First-principles data

Calculations on Ti5MoAu2 [P-4m2, No. 115] with r2SCAN+rVV10, for the best-conducting or the mean polarisation yield a lowest plasmon energy (best-conducting or mean polarization) of 13.87 eV.
Calculations on Na4Mg3Te [P321, No. 150] with r2SCAN, for the best-conducting or the mean polarisation yield a lowest plasmon energy (best-conducting or mean polarization) of 3.82 eV.
Calculations on ZnZrTe [P4/nmm, No. 129] with r2SCAN+rVV10, for the best-conducting or the mean polarisation yield a lowest plasmon energy (best-conducting or mean polarization) of 16.99 eV.
With PBE, for the best-conducting or the mean polarisation, we obtain for SrCaPd [Pnma, No. 62] (wavelength: 633, thickness: 10) a lowest plasmon energy (best-conducting or mean polarization) of 8.53 eV.
Calculations on YHfN2 [R-3m, No. 166] with r2SCAN, for the best-conducting or the mean polarisation yield a lowest plasmon energy (best-conducting or mean polarization) of 2.52 eV.
Calculations on RaBaCu4As4 [P4/mmm, No. 123] with r2SCAN, for the best-conducting or the mean polarisation yield a lowest plasmon energy (best-conducting or mean polarization) of 13.04 eV.
Calculations on KAc2SbTe5 [Pmm2, No. 25] with r2SCAN+rVV10, for the best-conducting or the mean polarisation (remark: above a zero of ε1 at 2.62 eV that is too damped to count) yield a lowest plasmon energy (best-conducting or mean polarization) of 12.59 eV.
With r2SCAN+rVV10, for the best-conducting or the mean polarisation, we obtain for Mg2TiNiH6 [P4/mmm, No. 123] a lowest plasmon energy (best-conducting or mean polarization) of 17.73 eV.
Calculations on SrIn2Sn2 [C2/m] with r2SCAN, for the best-conducting or the mean polarisation yield a lowest plasmon energy (best-conducting or mean polarization) of 11.44 eV.
Calculations on C15 YRh2 with r2SCAN, for the best-conducting or the mean polarisation yield a lowest plasmon energy (best-conducting or mean polarization) of 9.80 eV.
With r2SCAN, for the best-conducting or the mean polarisation, we obtain for Pb2YPdO6 [Cmmm, No. 65] a lowest plasmon energy (best-conducting or mean polarization) of 1.11 eV.
With r2SCAN, for the best-conducting or the mean polarisation, we obtain for AcB6 [P6/mmm, No. 191] a lowest plasmon energy (best-conducting or mean polarization) of 1.77 eV.
Calculations on BiTi2NCl2 [P-3m1, No. 164] with r2SCAN, for the best-conducting or the mean polarisation yield a lowest plasmon energy (best-conducting or mean polarization) of 2.61 eV.
With r2SCAN, for the best-conducting or the mean polarisation, we obtain for Sr2Bi2IBr [P4/nmm, No. 129] a lowest plasmon energy (best-conducting or mean polarization) of 2.71 eV.
Calculations on Ca2ZnTe [Fm-3m, No. 225] with r2SCAN+rVV10, for the best-conducting or the mean polarisation yield a lowest plasmon energy (best-conducting or mean polarization) of 3.65 eV.
Calculations on SrNiGe2 [Cmcm, No. 63] with r2SCAN, for the best-conducting or the mean polarisation yield a lowest plasmon energy (best-conducting or mean polarization) of 14.05 eV.
With r2SCAN, for the best-conducting or the mean polarisation, we obtain for YZr3S6 [C2/m] a lowest plasmon energy (best-conducting or mean polarization) of 1.80 eV.
Calculations on Mg3B5C [P-62m, No. 189] with r2SCAN, for the best-conducting or the mean polarisation yield a lowest plasmon energy (best-conducting or mean polarization) of 2.35 eV.
Calculations on CaCdIn6 [Fm-3m, No. 225] (wavelength: 633, thickness: 10) with PBEsol, for the best-conducting or the mean polarisation yield a lowest plasmon energy (best-conducting or mean polarization) of 10.75 eV.
Calculations on Lu4N3 [Pm-3m, No. 221] with r2SCAN, for the best-conducting or the mean polarisation yield a lowest plasmon energy (best-conducting or mean polarization) of 16.86 eV.
With r2SCAN, for the best-conducting or the mean polarisation, we obtain for CaRh2Si2 [I4/mmm, No. 139] (remark: above a zero of ε1 at 2.49 eV that is too damped to count) a lowest plasmon energy (best-conducting or mean polarization) of 15.46 eV.
With PBEsol, for the best-conducting or the mean polarisation, we obtain for Cs6CdC48 [P2/m, No. 10] (wavelength: 633, thickness: 10) a lowest plasmon energy (best-conducting or mean polarization) of 2.19 eV.
With r2SCAN, for the best-conducting or the mean polarisation, we obtain for Mg2RhAl [F-43m] (remark: above a zero of ε1 at 1.91 eV that is too damped to count) a lowest plasmon energy (best-conducting or mean polarization) of 14.01 eV.
With PBEsol, for the best-conducting or the mean polarisation, we obtain for Ca2ZnAl3 [R-3m, No. 166] (wavelength: 555, thickness: 10) a lowest plasmon energy (best-conducting or mean polarization) of 12.56 eV.